DFT results

Crystal	Space group	System	Functional	Remark	Result
β-gallia	C2/m	Br substituting for O (BrO), on the O site with 3 Ga neighbours at a mean 1.91 Å, net spin 1 μB at charge +2 and 0 μB at charge +1	DFT-HSE06	one charge is never the lowest (negative U)	transition level above valence band (+2/+1) 0.23 eV; transition level below conduction band (+2/+1) 3.98 eV
(110)-oriented GaAs with an otherwise clean surface and −3.0% in-plane biaxial strain	-	reaction CH3* + H* → CH4(g) (recombinative desorption) at two bonded surface atoms (Ga-CH3 and As-H), 1.27 nm² cell	transition-state theory on ωB97M-V//r2SCAN+rVV10	r2SCAN+rVV10 missed its lab check on barriers; a higher saddle may lie on the way	log10 of the rate constant of crossing the barrier in s⁻¹ (400 °C) 0.1; log10 of the rate constant of crossing the barrier in s⁻¹ (550 °C) 2.5; log10 of the rate constant of crossing the barrier in s⁻¹ (700 °C) 4.1
glassy GeS2	-	reaction Ge-S + H2 → Ge-H + H-S of one molecule with one Ge-S bond, at one 2.26 Å bond picked as typical, with the attacked Ge bonded to 4 S, and the leaving S to 2 Ge at an angle of 83° to the bond, in the product	r2SCAN+rVV10	a learned potential made the glass	Bader charge of the attacked Ge 1.35 e; Bader charge of the leaving S -0.33 e; Bader charge of the molecule's attacking H -0.28 e; Bader charge of the transferred H 0.00 e
metal-ferroelectric-metal stack of (111)-oriented Pca2_1 Hf0.5Zr0.5O2 and Pt(111) electrodes at zero bias	-	8 cation planes thick, ordered alloy, fcc Pt strained to fit the film, abrupt single-domain model, polarization counted from cubic fluorite, at the interface that the polarization points toward	r2SCAN+rVV10	not checked against measurements; an electrode reconstructed	areal density of contacts from the film's Zr to the electrode's Pt 13.3 per nm²; shortest length of contacts from the film's Zr to the electrode's Pt 2.88 Å; mean length of contacts from the film's Zr to the electrode's Pt 3.25 Å
InGaZnO4	P2/m	Hf on In's site next to Li on Zn's site, Ga and Zn ordered in rows, charge +1, spin 1/2, on the In site with 6 O at a mean 2.19 Å, about C1 symmetry, nucleus: Ga with 5 O at 1.86 to 2.11 Å, 1.97 Å from the atom with the most spin, the lower in isotropic coupling's size of 2 such	r2SCAN on HSE06 geometries	the isotropic part lacks core polarization; in a test radical the isotropic part was over 25% off the all-electron value	isotropic ⁶⁹Ga hyperfine coupling a -59.8 MHz; axial ⁶⁹Ga hyperfine coupling b (A∥ = a + 2b) -1.15 MHz
dissociation of adsorbed W(CH3)6 into adsorbed W(CH3)5 and CH3 on the Si-terminated (112) surface of tetragonal WSi2 carrying 14.5 Si adatoms per nm²	-	1.24 nm² cell	RPBE//rev-vdW-DF2	an adsorbed state may be short-lived; the search may have missed a lower arrangement of the layer; the reactant is unbound in this method, so this means little	activation barrier from the adsorbed reactant 0.05 eV
Si2H6 on Co/Si-terminated CoSi(100) in the presence of preadsorbed chlorine (8.5 × 10¹⁴ atoms/cm²)	-	1.17 nm² cell	rev-vdW-DF2	the surface itself rearranges; it may split as it lands	longest Si-H bond length within the adsorbate 1.50 Å; Si-Si bond length within the adsorbate 2.35 Å
Sb-substituted anatase TiO2 with 4 of the Ti atoms replaced and 1 removed in every 12 formula units	-	lowest arrangement found, stress-free, space group P1, the ideal anatase cell's axes a ≤ b	DFT-PBEsol	the same calculation in r2SCAN+rVV10 missed its lab check	soft-mode frequency along a 264 cm-1; soft-mode frequency along b 281 cm-1; soft-mode frequency along c 259 cm-1; soft-mode share of the ionic permittivity along a 0.15; soft-mode share of the ionic permittivity along b 0.10; soft-mode share of the ionic permittivity along c 0.10
corundum (aluminium oxide)	-	Co_i diffusion, path: the lowest for long-range travel along one line, charge +3	DFT-PBEsol	a change of spin could lower the barrier; the supercell may bias an open shell's anisotropy; not checked against measurements	lowest principal value of the saddle's elastic dipole less the ground state's orientation average (positive if it expands the crystal) 6.3 eV; middle principal value of the saddle's elastic dipole less the ground state's orientation average (positive if it expands the crystal) 8.7 eV; highest principal value of the saddle's elastic dipole less the ground state's orientation average (positive if it expands the crystal) 10.2 eV
ZrF4(s)	C2/c	etch reaction ZrF4(s) + H2O(g) → ZrF3(OH)(g) + HF(g)	rev-vdW-DF2//r2SCAN+rVV10	only r2SCAN+rVV10 has a lab check's verdict	overall reaction energy per atom removed 2.39 eV
GaP	F-43m	In on Ga's site at the Ga core of the 30° Shockley partial, Burgers vector 1/6⟨112⟩, line along ⟨110⟩, glide plane (111), core structure: glide set, with its core atoms paired along the line, one defect per 15.4 Å of line	DFT-r2SCAN	this method missed its lab check in Si	binding energy to the dislocation (positive if they attract, charge 0) 0.24 eV
CaF2	Fm-3m	Y on Ca's site next to a vacancy of Ca, charge -1	DFT-r2SCAN	such values missed their lab check, which had only other elements	initial-state F 1s binding-energy shift from the perfect crystal (mean over 2 atoms 4.3 Å from the defect's centre) -1.26 eV; initial-state Ca 2p binding-energy shift from the perfect crystal (mean over 2 atoms 5.0 Å from the defect's centre) -0.67 eV
Ru2Al3	I4/mmm	Cu on Ru's site, rich limits set by the pure elements or spontaneous vacancies, ignoring other compounds	PBEsol on r2SCAN geometries	not checked against measurements	solution energy (Ru-rich, Cu from bulk Cu) 1.07 eV; solution energy (Al-rich, Cu from bulk Cu) -0.61 eV
ligand-transfer intermediate in the gas-phase reaction YCl3 + Al(C2H5)3 → Y(C2H5)Cl2 + Al(C2H5)2Cl	-	singlet, with both the old and the new bonds	PBE0-D3(BJ)//ωB97X-D3(BJ)	not checked against measurements	enthalpy at 298 K relative to the separated reactants -150.7 kJ/mol
NH/TiN(111) (1 ML, bulk-continuation N sites)	-	surface N atom (bonded to 3 Ti, and to Al of the adsorbate; level with the adsorbate-free surface's top heavy atom) beside the adsorbed product of the step N-H* + AlMe3 → N-AlMe2* + CH4, coverage 1.08 per nm²	r2SCAN+rVV10	an idealized termination; the product may have lower forms	shortest bond length N-Ti 1.96 Å; longest bond length N-Ti 2.05 Å; bond length N-Al (to the adsorbate) 1.91 Å
2H-MoS2 (P63/mmc) substitutionally doped with niobium to 5.8×10²⁰ cm⁻³ (3.12% of the molybdenum sites)	-	bulk layered crystal, periodic array of neutral dopants, at the undoped r2SCAN+rVV10 lattice, site symmetry -6m2	r2SCAN+rVV10	not checked against measurements	mean nearest-neighbor distance of Nb 2.444 Å; displacement of Nb from the lattice site 0.00 Å; mean nearest-neighbor distance of the replaced atom in the undoped host 2.405 Å